r²SCAN gives NiPdCuSn (I-4m2, #119) an imaginary part of the interband dielectric function at 0.5 eV of 26, an imaginary part of the interband dielectric function at 0.75 eV of 18, an imaginary part of the interband dielectric function at 1 eV of 14, an imaginary part of the interband dielectric function at 1.25 eV of 14, an imaginary part of the interband dielectric function at 1.5 eV of 16 and an imaginary part of the interband dielectric function at 2 eV of 13.
r²SCAN gives ScHfAu6 (Pmm2, #25) an imaginary part of the interband dielectric function at 3 eV of 10 and an imaginary part of the interband dielectric function at 5 eV of 11.
r²SCAN gives SrHfPt2 (P4/mmm) an imaginary part of the interband dielectric function at 0.5 eV of 28, an imaginary part of the interband dielectric function at 0.75 eV of 47, an imaginary part of the interband dielectric function at 1 eV of 40, an imaginary part of the interband dielectric function at 1.25 eV of 17, an imaginary part of the interband dielectric function at 1.5 eV of 12 and an imaginary part of the interband dielectric function at 2 eV of 10.
r²SCAN gives Sc5SnSe4 (I4/m, #87) an imaginary part of the interband dielectric function at 3 eV of 7.7 and an imaginary part of the interband dielectric function at 5 eV of 7.3.
r²SCAN gives Pd4Cu (I4/mmm, #139) an imaginary part of the interband dielectric function at 3 eV of 9.5 and an imaginary part of the interband dielectric function at 5 eV of 5.4.
r²SCAN predicts that Mo2IrPt (Pmm2, #25) has an imaginary part of the interband dielectric function at 0.5 eV of 47, an imaginary part of the interband dielectric function at 0.75 eV of 48, an imaginary part of the interband dielectric function at 1 eV of 39, an imaginary part of the interband dielectric function at 1.25 eV of 33, an imaginary part of the interband dielectric function at 1.5 eV of 30 and an imaginary part of the interband dielectric function at 2 eV of 30.
r²SCAN predicts that BaNi2Ir (R3m, #160) has an imaginary part of the interband dielectric function at 3 eV of 11 and an imaginary part of the interband dielectric function at 5 eV of 5.8.
r²SCAN gives Ba3BiSn2O9 (P-3m1, #164) an imaginary part of the interband dielectric function at 3 eV of 2.6 and an imaginary part of the interband dielectric function at 5 eV of 1.3.